crystal & space group & case & functional & cleavage energy [J/m2] \\
\hline
copper aluminum telluride & Pm & 2D sheet, 1 ML & r2SCAN+D3(BJ)+SOC & 0.32 \\
ZrSeHI & R3m & 2D sheet, 1 ML & r2SCAN+D3(BJ) & 0.42 \\